Within r²SCAN+SOC, CuLaMg2P3 (space group P63/mmc) is found to have a density of states within about 0.4 eV of the Fermi level of 0.366 states/eV per atom. Within DFT-r2SCAN, HgTi (space group P4/mmm) (remark: doubtful: the cells may be in different spin or electronic states, so their differences needn't come from the stated change) is found to have a density of states within about 0.4 eV of the Fermi level of 0.620 states/eV per atom. Within DFT-PBEsol, CdCu2GeSe2Te2 (space group Fmm2) is found to have a density of states within about 0.4 eV of the Fermi level of 0.146 states/eV per atom, a shear modulus (Hill average) of 22.20 GPa, a Young's modulus (Hill average) of 59.19 GPa, a Poisson's ratio (Hill average) of 0.333, a longitudinal speed of sound in a polycrystal of 3.852 km/s and a transverse speed of sound in a polycrystal of 1.928 km/s. Within DFT-HSE06, CuLa2 (space group Pnnm) (remark: doubtful: it relaxed to a cell whose proportions differ from the given one's by over 8%) is found to have a density of states within about 0.4 eV of the Fermi level of 1.139 states/eV per atom and a highest zone-centre vibration of the computed cell of 158.4 cm⁻¹. Pt2Co2Y4BC (space group I4/mmm) was studied in DFT-PBEsol, where its density of states within about 0.4 eV of the Fermi level equals 0.596 states/eV per atom and its highest zone-centre vibration of the computed cell equals 868.2 cm⁻¹. Within AM05, CuLu2La (space group P4mm) is found to have a density of states within about 0.4 eV of the Fermi level of 1.304 states/eV per atom. ordered ZrTaSi0.5Ge0.5 (space group Imma) (+1% biaxial strain in the (001) plane) was studied in r²SCAN+SOC, where its density of states within about 0.4 eV of the Fermi level equals 0.419 states/eV per atom, its energy relative to the unstrained cell equals 4.137 meV/atom and its mean in-plane stress, positive in tension equals 3.483 GPa. Within DFT (LDA), PbRh4Y4Si3 (space group I4mm) is found to have a density of states within about 0.4 eV of the Fermi level of 0.734 states/eV per atom.